Computed values

Within r²SCAN, a Ga atom (bonded to 4 O; 3.83 Å from the defect) at an O vacancy holding one H (charge +1; as H on metal; the missing O was bonded to 3 Ga; nearest metals Ga at 1.7 Å, Ga at 1.9 Å, Ga at 2.3 Å, Ga at 3.0 Å and Ga at 3.7 Å) in Ga2O3 in the amorphous state (remark: not checked against measurements; a learned potential made the glass; without the cell's charged background, about 0.2 eV higher per unit of positive charge; with the core hole its sign may differ) is found to have a ΔEB(Ga 1s, initial state) with respect to the pristine-film Ga average of 0.24 eV and an initial-state chemical shift of the Ga 1s XPS binding energy from the same atom's defect-free value of 0.33 eV. Within harmonic transition-state theory on optB88-vdW//rev-vdW-DF2, the reaction HCOOH* + O* → HCOO* + OH* on Ru(10-15) precovered with 8.9 O per nm² (1.35 nm² cell) (remark: the same calculation in rev-vdW-DF2 missed its lab check on clean surfaces' barriers; the layer rearranges into a higher form than its reference, and a lower one may exist; the search may have missed a lower arrangement of the layer) is found to have a log₁₀(k_−1/s⁻¹), reverse step, per site with θ = 1 for each reacting adsorbate, T = 300 °C of 6.4. Within r2SCAN+rVV10, a single Bi adatom on the Cu(100) surface is found to have an energy change on swapping places with a surface atom of 0.893 eV. Within rev-vdW-DF2, a bilayer of GaSe-type Ga2SSe (Se-Ga-Ga-S from the bottom) on ZrS2 in AbC BccB stacking (sites lettered from the bottom, anions in capitals, strained to a common lattice) (remark: not checked against measurements; sensitive to the choice of valence shells) is found to have an energy relative to AbC AbbA stacking of 16.66 meV per unit cell and a spacing of the atomic planes bounding the van der Waals gap of 3.146 Å. Substitutional Y on the Ga site (YGa) in ordered Ga0.25Al0.75P (P-43m, No. 215) (ordered alloy, at the chemical-potential limit that minimizes the defect formation energy, μ_Y = -2.7 eV and μ_Ga = 0 eV referenced to the elements) was studied in r2SCAN with HSE06 band edges (remark: not converged with the cell's size; not checked against measurements), where its E_form at the VBM (q = 0) equals 2.22 eV and its defect formation energy with EF halfway between the VBM and CBM equals 2.22 eV. the elementary step CHCHCC* + * → C2H2* + C2* on Al-terminated Ni2Al3(10-11) was studied in harmonic transition-state theory on optB88-vdW//rev-vdW-DF2 (remark: the same calculation in rev-vdW-DF2 missed its lab check on barriers), where its log10 of the forward rate constant in s⁻¹ at 200 °C equals 1.1, its log10 of the forward rate constant in s⁻¹ at 300 °C equals 3.3, its log10 of the forward rate constant in s⁻¹ at 400 °C equals 4.8 and its log₁₀(k_−1/s⁻¹), reverse step, per site with θ = 1 for each reacting adsorbate, T = 300 °C equals 3.7. Within HSE06 on r2SCAN geometries, an O atom (bonded to 4 Zn; 3.38 Å from the defect) at interstitial H (charge -1; as H on metal; nearest metals Zn at 1.6 Å, Zn at 1.7 Å, Zn at 2.9 Å, Zn at 3.2 Å and Zn at 3.2 Å) in In-Zn-O in the amorphous phase (In:Zn at. ratio 1:5) (remark: such values missed their lab check; a learned potential made the glass; usually not the lowest form at this charge; includes a lasting rearrangement of the glass) is found to have a ¹⁷O quadrupole coupling constant (C_Q) of 1.54 MHz. Within LAK with a full core hole on r2SCAN geometries, an O atom (neighbours Ga at 1.81 Å (which has 4 O), Zn at 1.96 Å (4 O), In at 2.11 Å (6 O)) in amorphous mixed oxide of indium, gallium and zinc in the atomic proportions 4:1:1 (1 eV broadening applied, energies calibrated with the experimental ZnO peak, for defect-free quenched realization 7 after reorganising to a lower-energy structure) (remark: such values missed their lab check; a learned potential made the glass) is found to have an O K-edge absorption onset at a cross section of 0.25 Mb of 532.15 eV, a centroid energy of the O K-edge absorption spectrum between 528 and 548 eV of 538.24 eV, an energy position of peak 1 of 2 in the O K-edge X-ray absorption near-edge structure of 534.4 eV and an O K-edge NEXAFS peak energy (2nd peak out of 2) of 536.6 eV. The band of the bend of OH bonded to two Hf (the highest in wavenumber of 5 such; one mode per cell) at the reacting site before the step O-H* + MoO2Cl2 → O-MoO2Cl* + HCl on amorphous HfO2 surface model (OH coverage = 6.7 nm⁻²) (1.2 nm² surface cell) was studied in rev-vdW-DF2 (remark: such values missed their lab check in r2SCAN+rVV10; one small patch, and a learned potential made the glass), where its harmonic vibrational wavenumber ν̃ equals 941 cm⁻¹. Within r²SCAN, the Pt–Sn complex (PtSi–SnSi) in elemental silicon (in the q = +2 charge state) (remark: such values missed their lab check; one k-point can split like atoms by about 0.3 eV; the frozen core may make Si's shifts 10 to 20% too large) is found to have an initial-state ΔBE(Si 2p) vs. defect-free crystal (single atom at r = 2.9 Å from defect center) of 0.98 eV, a mean initial-state Si 2p binding energy shift of 2 atoms at 3.0 Å from the defect centre, relative to the pristine crystal of 0.85 eV, a mean initial-state Si 2p binding energy shift of 3 atoms at 3.2 Å from the defect centre, relative to the pristine crystal of 0.53 eV, a mean initial-state Si 2p binding energy shift of 5 atoms at 4.0 Å from the defect centre, relative to the pristine crystal of 0.56 eV, a mean initial-state Si 2p binding energy shift of 3 atoms at 4.8 Å from the defect centre, relative to the pristine crystal of 0.51 eV and a mean initial-state Si 2p binding energy shift of 3 atoms at 5.0 Å from the defect centre, relative to the pristine crystal of 0.48 eV. gaseous InH2(NH2) (name: amidodihydridoindium) was studied in binary-encounter-Bethe (BEB) theory on G0W0 levels//ωB97X-D3(BJ) (remark: not checked against measurements), where its total electron-impact ionization cross section at 70 eV equals 8.21 Å², its total electron-impact ionization cross section at 100 eV equals 8.04 Å², its total electron-impact ionization cross section at 200 eV equals 6.57 Å², its total electron-impact ionization cross section at 500 eV equals 4.03 Å² and its total electron-impact ionization cross section at 1000 eV equals 2.50 Å². An O atom (bonded to 3 In; 2.83 Å from the defect) at an O vacancy with one H 2.7 Å away (charge -1; as H on metal; the missing O was bonded to 2 In and 1 Ga; the metals nearest to the vacant site are In at 1.5 Å, Ga at 1.7 Å, In at 2.9 Å, Zn at 3.2 Å and In at 3.3 Å) in amorphous mixed oxide of indium, gallium and zinc in the atomic proportions 3:1:1 was studied in HSE06 on r2SCAN geometries (remark: such values missed their lab check; a learned potential made the glass; metals trap two of the electrons, and in HSE06 such forms are almost never as stable as charge +1; includes a lasting rearrangement of the glass), where its ¹⁷O quadrupole coupling constant (C_Q) equals 3.67 MHz. Within HSE, the oxygen interstitial (O_i) in the vicinity of the Al2O3–4H-SiC(0001) interface (0.4 Å into the amorphous Al2O3 from interface 2, the C face, (000-1), of 4H-SiC against Al2O3, bonded to 1 C + 2 Si at charge +2, bonded to 1 Al + 1 C at charge -2) (remark: one site in one model; its depth differs with its charge; this method missed its lab check; includes rebonding) is found to have a ΔQ (+2/0) of 15.1 amu^½ Å. GaAlAs2 in the P-4m2 structure with 1.56% substitution of As by O (3.4×10²⁰ cm⁻³) (ordered alloy, periodic array of neutral dopants, at the undoped r2SCAN lattice, site symmetry mm2, no spin-orbit coupling) was studied in LAK on r2SCAN geometries (remark: not checked against measurements; another form is close in energy, and other methods may prefer it), where its VBM energy of the doped crystal relative to the pristine VBM, after alignment at the host cores equals -0.029 eV, its unfolded spectral weight of the valence band maximum equals 94 %, its proportion of the VBM wavefunction residing on O equals 0.4 %, its spin splitting at the top of the valence band (E_minority − E_majority) equals 0.006 eV, its shift of the conduction band minimum on doping, referenced to the host atomic cores equals 0.063 eV and its spectral weight PKm(k) of the conduction band edge state equals 80 %. An ordered monolayer of the alkyne C8H6 (R-C≡CH → RCC* + ½ H2, R = phenyl) on Ir(111) (clean surface) (packing density 5.24 molecules/nm², 2 per supercell) was studied in rev-vdW-DF2 (remark: not checked against measurements; a thicker slab probably binds a little more strongly), where its SAM formation energy per molecule vs the unfunctionalized surface and gas-phase precursor (negative if exothermic) equals -1.80 eV and its area-normalized reaction energy with respect to the uncoated substrate and the vapor (negative values favorable) equals -9.5 eV/nm². Within RPBE//rev-vdW-DF2, the reaction SiI* → I* + Si* on Si/Ti-terminated C54-TiSi2(131) (axes a < b < c) (remark: no saddle was found on the path) is found to have an E_max(proposed path) − E(adsorbed reactant) of 0.00 eV. Interstitial N (N_i) in beta-carborundum (+1 charge state with 2 unpaired e⁻, excluding scattering by free carriers) was studied in HSE06 (partly with r2SCAN force constants) + T-matrix and Boltzmann transport (remark: the same calculation in r2SCAN missed its lab check on dopants that give free carriers; the defect's scattering is probably a little low; leaves out scattering by the defect's spin or reorientation; may not be converged in the phonon mesh; from a small supercell, whose images affect the defect strongly), where its defect density threshold for 10% suppression of κph at room temperature equals 5.5e+18 per cm³ and its defect density threshold for 50% suppression of κph at room temperature equals 9.9e+19 per cm³. The nearest metal to an H on metal at an O vacancy holding one H (charge +1) in amorphous mixed oxide of indium, gallium and zinc in the atomic proportions 5:1:6 was studied in LAK ΔSCF on r2SCAN geometries (remark: not checked against measurements; a learned potential made the glass), where its 1σ of the Ga 2p CLS (N = 6 sites with Ga as that atom) equals 0.22 eV. Within r2SCAN + one-dimensional multiphonon theory with HSE06 coupling, the Ga–vacancy complex (GaZn–VO) in zinc monoxide (total magnetic moment 0 μB for q = +3 and 1 μB for q = +2, metastable configuration at q = +2) (remark: one charge is never the lowest (negative U); the pair isn't bound at some charges; from an extrapolated curve; near or past the s-wave limit, so it only shows fast capture; such values missed their lab check badly, and real capture can be far faster) is found to have an electron capture cross-section σn at room temperature via direct multiphonon emission, defect charge q = +3 before capture of 6.5e-12 cm². An O atom (neighbours Zn at 1.88 Å (which has 4 O), Zn at 1.89 Å (4 O), Zn at 1.90 Å (5 O)) in Ga-Zn-O in the amorphous phase (Ga:Zn at. ratio 1:2) (no defects, quench #1, broadening = 1 eV, energy calibrated to expt. ZnO peak) was studied in LAK with a full core hole on r2SCAN geometries (remark: not checked against measurements; a learned potential made the glass), where its cross section at the 1st of 3 maxima in the O K-edge NEXAFS spectrum equals 1.01 Mb, its X-ray absorption cross-section σ at the 2nd of 3 O K-edge peaks equals 0.44 Mb and its O K-edge absorption cross section at the 3rd of 3 peaks equals 0.41 Mb. V_O in amorphous In-Ge-O (In:Ge = 5:1 at. ratio) (electron chemical potential at the CBM, 23 sampled sites that can bind excess electrons) was studied in r²SCAN (remark: a learned potential made the glass; not checked against measurements), where its fraction of sites for which q = +2 is the stable charge state equals 96 % and its fraction of sites for which q = 0 is the stable charge state equals 4 %. Within r2SCAN on HSE06 geometries, Y on Zr's site next to a vacancy of O in ZrSiO4 (I41/amd) (charge 0, spin 1/2, about Cs symmetry, nucleus: Zr with 7 O at 2.08 to 2.25 Å, 3.14 Å from the atom with the most spin) (remark: this charge is never the stable one; the isotropic part is numerically unsure by about 3 MHz; the isotropic part lacks core polarization; in a test radical the isotropic part was over 25% off the all-electron value) is found to have an isotropic ⁹¹Zr HFCC of 5.40 MHz. In-doped rutile TiO2 with 2 In replacing Ti and 2 interstitial H per 8 formula units (minimum-energy configuration among those sampled, fully optimized, Pm symmetry, axes as in undistorted rutile, ordered a ≤ b) was studied in PBEsol on r2SCAN+rVV10 geometries (remark: not checked against measurements), where its ⟨Z*aa⟩ of Ti equals 5.74 e, its average Z*bb(Ti) equals 6.07 e, its mean Ti Born charge Z* parallel to the c axis equals 6.51 e, its ⟨Z*aa⟩ of In equals 3.62 e, its average Z*bb(In) equals 3.87 e and its mean In Born charge Z* parallel to the c axis equals 3.85 e. Within LAK ΔSCF on r2SCAN geometries, an O atom (neighbours Zn at 1.99 Å (which has 4 O), In at 2.09 Å (4 O), In at 2.18 Å (5 O), In at 2.30 Å (5 O); 2.65 Å from the defect) at an O vacancy holding one H (charge +1; as H on metal; the missing O was bonded to 4 In; nearest metals In at 1.9 Å, In at 2.4 Å, In at 2.4 Å, In at 2.8 Å and Zn at 3.5 Å) in In-Zn-O in the amorphous phase (In:Zn at. ratio 2:1) (remark: not checked against measurements; a learned potential made the glass; without the cell's charged background, about 0.2 eV higher per unit of positive charge) is found to have an O 1s XPS binding energy shift vs. the mean over O atoms in the defect-free film of 0.19 eV.